Calculated properties

MS2 run on intermetallic RhAl₅ (P4/mmm, #123) finished: calculated band gap = 0.00 eV